At the r2SCAN+rVV10 level, Mg<sub>3</sub>HfO<sub>2</sub>(BO<sub>3</sub>)<sub>2</sub> (P2<sub>1</sub>/c, monoclinic) shows a volumetric mass density of 4.80 g/cm3, an energy relative to competing phases of 9 meV atom⁻¹ and a cohesion energy of 6.51 eV per atom.
At the r2SCAN+rVV10 level, RaB<sub>2</sub>O<sub>4</sub> (C2/m, monoclinic) shows a volumetric mass density of 5.94 g/cm3, an energy relative to competing phases of 7 meV atom⁻¹ and a cohesion energy of 6.57 eV per atom.
According to r2SCAN, BaZnSi (P63/mmc) has a volumetric mass density of 4.75 g/cm3, an energy relative to competing phases of -31 meV atom⁻¹, a cohesion energy of 3.19 eV per atom and a total density of states (TDOS) at E<sub>F</sub> of 0.20 per eV per atom.
According to r2SCAN, rock-salt CaS (Fm-3m) has a volumetric mass density of 2.60 g/cm3, an energy relative to competing phases of -399 meV atom⁻¹ and a cohesion energy of 4.98 eV per atom. Experiment gives it a density of 2.58 g/cm³ (oldhamite, cubic) and a cohesive energy of 925 kJ/mol (heats of formation).
According to r2SCAN, CaSb<sub>2</sub>O<sub>4</sub> (C2/m, monoclinic) has a volumetric mass density of 4.80 g/cm3, an energy relative to competing phases of 2 meV atom⁻¹ and a cohesion energy of 4.67 eV per atom.
According to r2SCAN, Zr<sub>2</sub>VCo<sub>2</sub>IrGeBi<sub>2</sub> (Imm2, orthorhombic) has a volumetric mass density of 10.19 g/cm3, an energy relative to competing phases of 132 meV atom⁻¹ and a cohesion energy of 4.96 eV per atom.
At the r2SCAN+rVV10 level, Al<sub>3</sub>SbTe<sub>3</sub> (P-3m1, trigonal) shows a volumetric mass density of 4.24 g/cm3 and a cohesion energy of 3.44 eV per atom.
At the r2SCAN level, Na2CdGeO4 (I-42m) shows a volumetric mass density of 4.26 g/cm3, an energy relative to competing phases of 34 meV atom⁻¹ and a cohesion energy of 4.03 eV per atom.
At the r2SCAN+rVV10 level, CsCu<sub>4</sub>As<sub>2</sub> (R-3m, rhombohedral) shows a volumetric mass density of 6.67 g/cm3, an energy relative to competing phases of 11 meV atom⁻¹, a cohesion energy of 3.56 eV per atom and a total density of states (TDOS) at E<sub>F</sub> of 0.27 per eV per atom.
At the r2SCAN+rVV10 level, SnV<sub>2</sub>I<sub>6</sub> (R3m, rhombohedral) shows a volumetric mass density of 5.18 g/cm3, an energy relative to competing phases of 22 meV atom⁻¹ and a cohesion energy of 3.17 eV per atom.
According to r2SCAN, Be<sub>18</sub>ScHf<sub>17</sub>NbTe<sub>18</sub> (Pmm2, orthorhombic) has a volumetric mass density of 8.11 g/cm3, an energy relative to competing phases of 70 meV atom⁻¹, a cohesion energy of 4.74 eV per atom and a total density of states (TDOS) at E<sub>F</sub> of 0.24 per eV per atom.
At the r2SCAN+D4 level, V<sub>2</sub>W<sub>3</sub>O<sub>14</sub> (P2<sub>1</sub>/m, monoclinic) shows a volumetric mass density of 5.92 g/cm3 and an energy relative to competing phases of 16 meV atom⁻¹.
At the r2SCAN+rVV10 level, KTaMoSe<sub>4</sub> (Pmm2, orthorhombic) shows a volumetric mass density of 6.17 g/cm3 and a cohesion energy of 4.77 eV per atom.
According to r2SCAN+rVV10, Ga2Al7As9 (P63cm) has a volumetric mass density of 4.08 g/cm3, an energy relative to competing phases of 4 meV atom⁻¹ and a cohesion energy of 3.89 eV per atom.
According to r2SCAN, K<sub>3</sub>V<sub>5</sub>O<sub>14</sub> (P31m, trigonal) has a volumetric mass density of 3.02 g/cm3, an energy relative to competing phases of -12 meV atom⁻¹ and a cohesion energy of 5.53 eV per atom.
According to r2SCAN, Sc<sub>3</sub>Sb<sub>2</sub>N<sub>2</sub> (R-3m, rhombohedral) has a volumetric mass density of 5.33 g/cm3, a cohesion energy of 5.25 eV per atom and a total density of states (TDOS) at E<sub>F</sub> of 0.212 per eV per atom.
At the r2SCAN+rVV10 level, Ti4Nb2S9 (P-3m1) shows a volumetric mass density of 4.14 g/cm3, an energy relative to competing phases of 175 meV atom⁻¹, a cohesion energy of 5.47 eV per atom and a total density of states (TDOS) at E<sub>F</sub> of 0.51 per eV per atom.
At the r2SCAN level, NaHg<sub>11</sub>Zn<sub>5</sub>RuO<sub>18</sub> (P1, triclinic) shows a volumetric mass density of 8.62 g/cm3, an energy relative to competing phases of 141 meV atom⁻¹ and a cohesion energy of 2.70 eV per atom.
According to r2SCAN, TbPdTl (P-62m, hexagonal) has a volumetric mass density of 11.75 g/cm3, an energy relative to competing phases of -24 meV atom⁻¹ and a total density of states (TDOS) at E<sub>F</sub> of 0.77 per eV per atom.
At the r2SCAN level, BaZnAlF7 (C2/c) shows a volumetric mass density of 4.77 g/cm3, an energy relative to competing phases of 12 meV atom⁻¹ and a cohesion energy of 4.94 eV per atom.
According to r2SCAN, TiVGe (P4/nmm, tetragonal) has a volumetric mass density of 6.33 g/cm3, an energy relative to competing phases of -26 meV atom⁻¹, a cohesion energy of 5.03 eV per atom and a total density of states (TDOS) at E<sub>F</sub> of 0.55 per eV per atom.
According to revTPSS, HfGeS (P4/nmm, tetragonal) has a volumetric mass density of 9.17 g/cm3 and a total density of states (TDOS) at E<sub>F</sub> of 0.15 per eV per atom. Experiment gives HfGeS (P4/nmm) a density of 9.09 g/cm³ (tetragonal, X-ray density).
At the r2SCAN level, ZnTi<sub>4</sub>N<sub>3</sub> (P6<sub>3</sub>/mmc, hexagonal) shows a volumetric mass density of 5.53 g/cm3, an energy relative to competing phases of 26 meV atom⁻¹, a cohesion energy of 5.87 eV per atom and a total density of states (TDOS) at E<sub>F</sub> of 0.53 per eV per atom.
At the r2SCAN+rVV10 level, Hf<sub>8</sub>Tl<sub>3</sub>Pb<sub>3</sub>B<sub>4</sub>Bi<sub>2</sub> (P-6m2, hexagonal) shows a volumetric mass density of 12.00 g/cm3, an energy relative to competing phases of 15 meV atom⁻¹, a cohesion energy of 5.47 eV per atom and a total density of states (TDOS) at E<sub>F</sub> of 0.31 per eV per atom.
According to r2SCAN, NaCa4Mg2ScS8 (C2/m) has a volumetric mass density of 2.65 g/cm3, an energy relative to competing phases of 31 meV atom⁻¹ and a cohesion energy of 4.65 eV per atom.
According to r2SCAN, HgCd<sub>2</sub>SiO<sub>5</sub> (P4/nmm, tetragonal) has a volumetric mass density of 7.49 g/cm3, an energy relative to competing phases of 49 meV atom⁻¹ and a cohesion energy of 4.04 eV per atom.
According to r2SCAN, Ni<sub>3</sub>Al<sub>2</sub>Si<sub>3</sub> (R3m, rhombohedral) has a volumetric mass density of 5.04 g/cm3, an energy relative to competing phases of 43 meV atom⁻¹, a cohesion energy of 4.88 eV per atom and a total density of states (TDOS) at E<sub>F</sub> of 0.17 per eV per atom.
According to r2SCAN, Na<sub>3</sub>Ba<sub>4</sub>O<sub>2</sub> (P4<sub>2</sub>/mnm, tetragonal) has a volumetric mass density of 2.85 g/cm3, an energy relative to competing phases of 148 meV atom⁻¹, a cohesion energy of 3.02 eV per atom and a total density of states (TDOS) at E<sub>F</sub> of 0.58 per eV per atom.
According to r2SCAN, Ba<sub>2</sub>CaO<sub>2</sub>I<sub>2</sub> (I4/mmm, tetragonal) has a volumetric mass density of 5.10 g/cm3, an energy relative to competing phases of 84 meV atom⁻¹ and a cohesion energy of 4.65 eV per atom.
At the r2SCAN level, Mg<sub>5</sub>RhPd<sub>5</sub>Bi (Pmmm, orthorhombic) shows a volumetric mass density of 8.13 g/cm3, a cohesion energy of 3.65 eV per atom and a total density of states (TDOS) at E<sub>F</sub> of 0.341 per eV per atom.
At the r2SCAN level, Nd<sub>7</sub>VO<sub>4</sub>Se<sub>8</sub> (Pbam, orthorhombic) shows a volumetric mass density of 6.36 g/cm3 and an energy relative to competing phases of -7 meV atom⁻¹.
At the r2SCAN level, CsRu(CN)<sub>3</sub> (Fm-3m, cubic) (NSP calculation) shows a volumetric mass density of 3.69 g/cm3 and a cohesion energy of 5.77 eV per atom.